Simulation summary

We ran r²SCAN on HfGe2Si3N8 (C2) (-3% biaxial strain in the (001) plane) and found that its maximum first-shell bond length around silicon is 1.792 Å and its perpendicular strain ε⊥ along the (001) normal is 1.468 %.

We ran GGA-PBEsol on Nb1 Si4 Ti1 Zr2 (Pmmm, No. 47) (-2.4% biaxial strain in the (001) plane) and found that its maximum first-shell bond length around silicon is 3.037 Å and its perpendicular strain ε⊥ along the (001) normal is 2.520 %.

We ran GGA-PBEsol on Mo1 Si8 W3 (C2/m, No. 12) (+3% biaxial strain in the (010) plane) and found that its maximum first-shell bond length around silicon is 2.711 Å and its perpendicular strain ε⊥ along the (010) normal is -0.994 %.

When Ge1 Si7 Ti8 (P2/m, No. 10) (-2.4% uniaxial strain along [100]) is calculated with GGA-PBE, the maximum first-shell bond length around silicon is 2.839 Å and the mean transverse normal strain is 0.733 %.

We ran GGA-PBEsol on C1 N4 Si2 (Aea2, No. 41) and found that its maximum first-shell bond length around silicon is 1.739 Å.

When Ge1 O8 Si3 (Cmmm, No. 65) is calculated with GGA-PBEsol, the maximum first-shell bond length around silicon is 1.847 Å.

We ran GGA-PBEsol on Co1 Ni1 Ru2 Si8 (Cm, No. 8) (+2% uniaxial strain along [010]) and found that its maximum first-shell bond length around silicon is 2.846 Å and its mean transverse normal strain is -0.652 %.

When C2 Si3 (Imm2, No. 44) (at 15 GPa) is calculated with GGA-PBE, the maximum first-shell bond length around silicon is 2.781 Å and the relative change in volume ΔV/V0 is -10.38 %.

When sinoite (Si2N2O) (-2% uniaxial strain along [100]) is calculated with GGA-PBE, the maximum first-shell bond length around silicon is 1.739 Å and the mean transverse normal strain is 0.432 %.

When Fe1 Ni1 Si2 (Pmn2_1, No. 31) (-4.5% biaxial strain in the (001) plane) is calculated with GGA-PBEsol, the maximum first-shell bond length around silicon is 2.491 Å and the perpendicular strain ε⊥ along the (001) normal is 4.248 %.

We ran GGA-PBEsol on Si8 Ti3 Zr1 (C222, No. 21) (+2% uniaxial strain along [100]) and found that its maximum first-shell bond length around silicon is 3.325 Å and its mean transverse normal strain is -0.142 %.

We ran GGA-PBEsol on C2 Ge1 Si2 Sn1 (Cm, No. 8) (-3% uniaxial strain along [001]) and found that its maximum first-shell bond length around silicon is 2.004 Å and its mean transverse normal strain is 1.145 %.

We ran GGA-PBE on C2 Si1 W1 (Pm, No. 6) (+1% uniaxial strain along [010]) and found that its maximum first-shell bond length around silicon is 1.987 Å and its mean transverse normal strain is -0.275 %.

We ran r²SCAN on Hf2 Ir1 Si8 Ti5 (Pm, No. 6) (+1.2% biaxial strain in the (010) plane) and found that its maximum first-shell bond length around silicon is 3.078 Å and its perpendicular strain ε⊥ along the (010) normal is -0.953 %.

We ran GGA-PBE on HfTa2Si6 (C222) (+1.6% biaxial strain in the (010) plane) and found that its maximum first-shell bond length around silicon is 3.409 Å and its perpendicular strain ε⊥ along the (010) normal is -0.539 %.

When Ge1 Si3 Ti2 Zr2 (Pm, No. 6) (-1.2% biaxial strain in the (100) plane) is calculated with GGA-PBE, the maximum first-shell bond length around silicon is 2.958 Å and the perpendicular strain ε⊥ along the (100) normal is 0.968 %.